Computed values

We ran DFT (r2SCAN) on Sr4Ag2Cu2Bi3As (Imm2) and found that its density of states within about 0.4 eV of the Fermi energy is 0.087 states/eV per atom and its alloy formation enthalpy from the P-6m2 parent compounds Sr2AgCuAs2 and Sr2AgCuBi2 is 33.10 meV/atom.
When Nb10Ge7 (P-31m) is calculated with hybrid DFT (HSE06), the density of states within about 0.4 eV of the Fermi energy is 0.417 states/eV per atom.
When the Au_Co defect in CsCl-type CoGa (1/16 substitution) is calculated with rev-vdW-DF2 (remark: doubtful: it includes the strain energy of another functional's geometry), the substitution energy is 1.52 eV.
When the thortveitite-type Mn2As2O7(110) surface (10.4 Å thick layer) is calculated with DFT-PBEsol (remark: not the ground state), the ionization potential is 5.28 eV.